Computed values

formula & space group & theory & hole effective mass (harmonic mean over directions) [m0] \\
\hline
PbBiAsO5 & P-1 & r2SCAN+rVV10 & 1.374 \\